Calculations on a Cl atom (bonded to Ta; Cl-Ta 2.35 Å) of intact adsorbed TaCl5 on amorphous InGaZnO4 with 6.9 OH per nm² (coverage 0.86 per nm²) with PBEsol ΔSCF on r2SCAN+rVV10 geometries (remark: its lab check passed, but had no case like this; one small patch, and a learned potential made the glass; the surface is metastable, as it has a lower form; at best metastable, as a reacted form is lower; a bond of the surface opens) yield a Cl 2p3/2 BE (vs. E_vac of the adsorbate-free surface, one-point calibration to experiment) of 203.01 eV.
With r2SCAN+rVV10, we obtain for the etch step (*CH2)2(*O)SiF + HF(g) + H2O(g) → (*CH2)(*O)SiF2 + *CH3 + H2O(g) (HF breaking the Si-C back bond, with H2O as the proton's relay; CH2 in place of two of the site's O neighbours) on α-cristobalite SiO2(101) with 4.9 single silanols per nm² (1.63 nm² cell) (remark: this method missed its lab check on barriers) an energy barrier from the adsorbed state of 2.09 eV, a TS energy relative to separated reactants of 0.73 eV and a transition-state energy relative to the adsorbed products of 2.36 eV.
With rev-vdW-DF2, we obtain for the reaction Ru(tmm)(CO)3* → Ru(CH2C(CH)CH2)(CO)3* + H* on Ru(0001) precovered with 3.1 tmm per nm² (1.59 nm² cell, tmm: trimethylenemethane) (remark: this method missed its lab check on clean surfaces' barriers) a forward activation barrier from the adsorbed reactant of 1.05 eV and an ETS − E(gas-phase reactant) of 0.58 eV.
With PW6B95-D3(BJ)//ωB97X-D3(BJ), we obtain for the gas-phase addition Mo((CH3)3CN)2(N(CH3)2)2 + H2 → MoH((CH3)3CNH)((CH3)3CN)(N(CH3)2)2 (remark: not checked against measurements) an activation enthalpy ΔH‡ at 298 K for the singlet pathway from isolated reactants of 155.8 kJ/mol.